- Al6Re in No. 63, interstitial O: r2SCAN meta-GGA relaxation volume (224-site supercell) 6.2 Å³, distance from the defect atom to the nearest Al atom 1.87 Å
- CuAl–Cl–CuAl sandwich with C2/m-structure (010) leads and 7.4 interlayer atoms per nm², stack order bottom → top, close-packed rows ∥: r2SCAN meta-GGA (remark: this method missed its lab check; an idealized interface; the parted faces rebuild; a small or negative work is unsure; a lower structure may exist) work of separation (at the weakest cut) 0.12 J/m²
- reaction Ru(EtCp)(dmpd)* → Ru(cyclo[C(CH2CH2)CHCHCHCH])(dmpd)* + H* on Ru(10-11), dmpd: 2,4-dimethylpentadienyl: optB88-vdW//rev-vdW-DF2 (remark: the same calculation in rev-vdW-DF2 missed its lab check) activation barrier from the adsorbed reactant 0.99 eV, energy of the transition state relative to the gas-phase reactant -0.75 eV
- a-Si3N4 surface bearing 4.3 NH2 groups and 4.3 NH groups per nm², reaction [C2H3O2]* + HfCp(NMe2)3 → NMe2* + [C2H3O2]Hf(C5H5)(NMe2)2 (HfCp(NMe2)3 = (cyclopentadienyl)tris(dimethylamido)hafnium) at a full inhibitor layer of acetic acid (bound by AcOH + NH2* → C2H3O2* + NH3; 4.3 per nm²), A = 1.16 nm² per cell: optB88-vdW//r²SCAN+rVV10 (remark: not checked against measurements; its edge-sharing tetrahedra may be unusually reactive; one patch of a glass that a learned potential made; the slab has a lower form) reaction energy (from the separated reactants to the adsorbed products) -1.28 eV, reaction energy (from the separated reactants to the separated products) -0.65 eV
- m-HfO2, interstitial Cu, charge +2, spin 1/2, about Ci symmetry, nucleus: Hf with 7 O at 2.04 to 2.20 Å, 2.96 Å from the atom with the most spin, mean of 2 alike: HSE06 hybrid DFT net spin on the atom (in its Voronoi cell) -0.003 electrons, net d spin on the atom (in its PAW sphere) -0.003 electrons
- zincblende SiGe in No. 216, Si vacancy, an ordered alloy, charge -3, spin 1/2, about C2v symmetry, nucleus: Si with 4 Ge at 2.41 to 2.47 Å, 2.47 Å from the atom with the most spin, mean of 2 alike: HSE06 hybrid DFT (remark: the isotropic part lacks core polarization) isotropic ²⁹Si hyperfine coupling a -56.0 MHz, axial ²⁹Si hyperfine coupling b (A∥ = a + 2b) -7.18 MHz
- polar orthorhombic (Pca21) HfO2 with Ce on 6.25% of the cation sites, film constrained in plane to the (111) net of the polar phase, biaxially strained by -2%, own lowest-energy orientation, alloy modeled by one Hf30Ce2O64 SQS: r²SCAN+rVV10 (remark: not checked against measurements) shortest edge of the pseudocubic cell 5.022 Å, middle edge of the pseudocubic cell 5.040 Å, longest edge of the pseudocubic cell 5.201 Å
- the reaction Mo(C2H5)F2* → MoF2* + C2H5* on Mo(110): RPBE//rev-vdW-DF2 activation barrier from the adsorbed reactant 0.60 eV
- bare W(110), reaction MoCl5 → MoCl4* + Cl* at a full inhibitor layer of CF3COOH (bound by CF3COOH → C2OF3* + O* + ½ H2; 3.4 per nm²), 1.48 nm² cell, gas at 10 Pa: transition-state theory on r²SCAN+rVV10 (remark: not checked against measurements; from a constrained structure, not a true saddle; the product can fall back, so it assumes a further step that takes 1 s; with estimated vibrations) log10 of the net rate per site in s⁻¹, ignoring competing reactions (250 °C) -1.2, log10 of the net rate per site in s⁻¹, ignoring competing reactions (400 °C) -4.0, log10 of the net rate per site in s⁻¹, ignoring competing reactions (550 °C) -5.8
- gas-phase reaction TeMe(iBu) → TeMe + iBu: PBE0-D3(BJ) Te-C distance to the leaving ligand in the reactant 2.156 Å, total Wiberg-Mayer bond order to the leaving ligand 0.97, relaxed force constant of the bond that breaks 201 N/m, Bader charge on the leaving ligand in the reactant -0.19 e, electronic dissociation energy to unrelaxed fragments 280 kJ/mol
- OH-terminated amorphous Ta2O5 (4.7 OH nm⁻²), reaction O-H* + MoCl5 → O-MoCl4* + HCl, A = 1.27 nm² per cell: r²SCAN+rVV10 (remark: this method missed its lab check on barriers; a higher saddle may lie on the way; one patch of a glass that a learned potential made; other bonds change too; the slab has a lower form) transition-state energy (relative to the separated reactants) -2.14 eV
- 4H-SiC, In-on-Si substitution, 4H polytype, Si(h) site, q = -1, no phonon-carrier scattering, defect concentration 1×10²⁰ cm⁻³, directionally averaged: r²SCAN + T-matrix and Boltzmann transport (remark: this method missed its lab check on dopants that give free carriers; the defect's scattering is probably a little low) lattice thermal conductivity at 300 K (with only the defect's force-constant change) 318 W/(m K)
- H2S on the hydroxylated (-111) facet of monoclinic-phase ZrO2 bearing 4.5 bridging OH nm⁻², coverage 0.75 × 10¹⁴ cm⁻², molecular state: r²SCAN+rVV10 (remark: at best metastable, as a reacted form is lower in r2SCAN+rVV10) net Bader charge on the adsorbate 0.03 e, vacuum level shift on adsorption -0.04 eV
- Si, substitutional Au adjacent to substitutional N, charge 0, spin 1, about C3v symmetry, nucleus: Si with 4 Si at 2.36 Å, 5.9 Å from the atom with the most spin, mean of 3 alike: r²SCAN on HSE06 geometries (remark: the ground state is unsure) net spin on the atom (in its Voronoi cell) 0.020 electrons
- gaseous SiH3(Me-amd), name: (N,N'-dimethylacetamidinato)silane: B2GP-PLYP-D3(BJ)//ωB97X-D3(BJ) (remark: not checked against measurements; the ion is at best metastable) anion vertical detachment energy 0.65 eV
- interstitial oxygen in amorphous indium gallium zinc oxide (In:Ga:Zn = 4:1:1): HSE06 (relaxed in HSE06) (remark: a learned potential made the glass; not checked against measurements, and a related check on crystals missed) standard deviation over sites of the transition level (0/-2) 0.25 eV, standard deviation over sites of the transition level (0/-1) 0.38 eV, standard deviation over sites of the transition level (-1/-2) 0.25 eV, standard deviation over sites of the transition level above valence band (0/-2) 0.23 eV, standard deviation over sites of the transition level above valence band (0/-1) 0.35 eV, standard deviation over sites of the transition level above valence band (-1/-2) 0.24 eV
- clean germanium (100) surface with p(2×2) ordering of buckled dimers, reaction Ge2H6 → GeH2(GeH3)* + H*, 1.28 nm² periodic slab, gas held at 10 Pa: transition-state theory on optB88-vdW//r²SCAN+rVV10 (remark: r2SCAN+rVV10 missed its lab check on sticking probabilities; a lower path may exist; with estimated vibrations) Arrhenius activation energy of the reaction from the adsorbed state (250 °C) 0.54 eV, log10 of the rate constant of the reaction from the adsorbed state in s⁻¹ (250 °C) 8.9, log10 of the reverse rate constant in s⁻¹ (250 °C) 0.5, log10 of the forward rate per site in s⁻¹, ignoring the reverse reaction (250 °C) 2.2
- Ir in No. 225, freestanding [100]-oriented nanowire, 1.23 nm in diameter,, 32 atoms per period: RPBE on rescaled r²SCAN geometries (remark: not checked against measurements) excess energy over the bulk crystal (0 K) 0.842 eV/atom, excess energy per nominal surface area (0 K) 2.85 J/m²
- Ge-doped o-ZrO2 (Pca2₁) at 6.25% of the cation sites, with the dopants layered in successive adjacent cation planes perpendicular to b, uniform switching with interconversion of polar and spacer layers, Zr30Ge2O64 supercell, no external stress: r²SCAN+rVV10 (remark: this method missed its lab check; the path passes a structure below both polar states; real films switch at far lower fields) intrinsic coercive field from the path's steepest slope (forward) 8.6 MV/cm, intrinsic coercive field from the path's steepest slope (backward) 9.6 MV/cm
- a Si vacancy near the interface of SiO2 on Si(001) under 1.5% biaxial compression, 2.1 Å into the Si from interface 1, at a site bonded to 4 Si: HSE06 hybrid DFT (remark: one site in one model; this method missed its lab check) transition level above valence band of amorphous SiO2 (0/-1) 4.16 eV, transition level below conduction band of amorphous SiO2 (0/-1) 3.31 eV, transition level above valence band of Si (-1/-2) 0.94 eV, transition level below conduction band of Si (-1/-2) 0.00 eV, transition level above valence band of amorphous SiO2 (-1/-2) 4.48 eV, transition level below conduction band of amorphous SiO2 (-1/-2) 2.99 eV
- gaseous CFCl2I⁻, doublet, anion of: dichlorofluoroiodomethane: ωB97X-D3(BJ) F-C-I angle 106 degrees
- InP (space group F-43m) doped with 6.1×10²⁰ cm⁻³ Se occupying 3.12% of the P sublattice, periodically arranged neutral dopants, cell fixed to the undoped r2SCAN+rVV10 one: r2SCAN meta-GGA (remark: not checked against measurements; rough, as the carriers share unlike valleys) mean linear lattice strain if the cell were freed 0.321 %, linear lattice strain per dopant density 5.23 Å³, theoretical change in the band gap from the dopants' lattice strain alone -0.056 eV
- bare TiN(100), MoO2Cl2 adsorbed on a full inhibitor layer of hexanethiol (bound by HexSH → C6H13S* + ½ H2; 5.6 per nm²), less one molecule per cell,, 1.78 nm² cell: transition-state theory on rev-vdW-DF2//r²SCAN+rVV10 (remark: not checked against measurements; with estimated vibrations) Arrhenius activation energy of molecular desorption (400 °C) 2.61 eV, log10 of the rate constant of molecular desorption in s⁻¹ (250 °C) -6.1, log10 of the rate constant of molecular desorption in s⁻¹ (400 °C) -0.5, log10 of the rate constant of molecular desorption in s⁻¹ (550 °C) 3.1
- dissociative electron attachment to gas-phase W(CO)3 producing W(CO)2⁻ and CO: B2GP-PLYP-D3(BJ)//ωB97X-D3(BJ) (remark: not checked against measurements) thermochemical threshold energy at 0 K 1.40 eV
- the aqueous cleavage of the Si-Si bond of SiH2(OH)-Si(SiH3)(GeH3)2 (a cluster model of SiGe) by HF2⁻, 3 further explicit waters, etchant at 1 mol/L, associative path: r²SCAN-D4/SMD//B3LYP-D4 (remark: this method missed its lab check) Gibbs energy barrier at 25 °C (largest rise from the reactants or any minimum reached first) 44.9 kJ/mol, log10 of the Eyring rate per bond in s⁻¹ (25 °C, 1 mol/L of etchant) 4.9
- Pt in place of one Al atom in the top plane of the Al(111) surface: rev-vdW-DF2 (remark: this method missed its lab check on pure metals) substitution energy (Pt taken from solid Pt, Al returned to solid Al) -1.75 eV
- a-InGaZnO4 at a low density of 5.24 g/cm³, O atom (bonded to 2 In, 1 Ga and 1 Zn at 1.87 to 2.36 Å), sample 4, generated by quenching, no defect introduced: r²SCAN with semicore states (remark: such values missed their lab check; a learned potential made the glass) quadrupole coupling C_Q of ¹⁷O 2.96 MHz
- aqueous conversion of [GeCl(H2O)2]⁺ (trigonal pyramidal, singlet) to [GeCl(H2O)4]⁺ (square pyramidal, singlet), balanced with H2O(l): ωB97M-V/SMD//B3LYP-D4 with no outer waters (remark: not checked against measurements) standard Gibbs energy change at 25 °C 21.4 kJ/mol
- CuAu-I ordered InGaAs2 in No. 115, As-on-Ga antisite defect, In and Ga in alternate (001) planes (the real alloy is mostly random), charge +2, atom: In with 4 As at 2.61 to 2.68 Å, 4.2 Å from the defect: PBEsol ΔSCF on r²SCAN geometries (remark: such values missed their lab check, which had only other elements; one k-point can split like atoms by about 0.3 eV; less sure, as charge may have moved towards the hole) core-level In 3d binding-energy shift (relative to the perfect crystal) 0.44 eV
- the CsCl-type IrAl(110) / 7.9 O atoms per nm² / CsCl-type IrAl(110) junction, listed from the bottom up, close-packed rows parallel: DFT (PBEsol) (remark: the same calculation in r2SCAN missed its lab check; an idealized interface; a lower structure may exist) work of separation (at the weakest cut) 2.88 J/m²
- H-terminated GaN(0001) apart from the reaction site, reaction AlCH3(g) + NH2* → NH(AlH(CH3))* (insertion in a surface bond) at a surface Ga atom, 0.75 ML H coverage, H on an adjacent Ga, 1.05 nm² surface cell: r²SCAN+rVV10 (remark: not checked against measurements; a higher saddle may lie on the way; the surface rearranged as it relaxed) activation barrier (from the adsorbed state) 1.98 eV, transition-state energy (relative to the separated reactants) -1.93 eV, reverse barrier 1.63 eV
- ZnO, Al-on-Zn substitution adjacent to a N-on-O substitution, charge 0, Cs symmetry, local vibrational mode: the 3rd highest of 9: r2SCAN meta-GGA (remark: its lab check passed, but had no case like this) harmonic wavenumber 651 cm-1